{"compound": "γ-N5P3(100)", "method": "r²SCAN", "surface energy [J/m2]": 1.23}
{"compound": "AlLiMgTe4Zn", "space_group": "I-4, no. 82", "method": "r2SCAN+rVV10", "formation energy [eV/atom]": -0.80}